Computed values

HSE06 run on ZnSe (zinc selenide), C substituting for Zn finished: d_NN(C–Se) at q = -2 = 1.79 Å, C off-site displacement, q = -2 = 2.84 Å